Formula & Symmetry & Theory & Result \\
\hline
RuNa2O3 & No. 15 & r2SCAN & 1D u_rms(Na) at 298 K 0.095 angstrom; 1D u_rms(Ru) at 298 K 0.058 angstrom; 1D u_rms(O) at 298 K 0.075 angstrom \\
CoCu2O3 & No. 59 & r2SCAN+U & 1D u_rms(Cu) at 0 K 0.041 angstrom; 1D u_rms(Co) at 0 K 0.042 angstrom; 1D u_rms(O) at 0 K 0.056 angstrom \\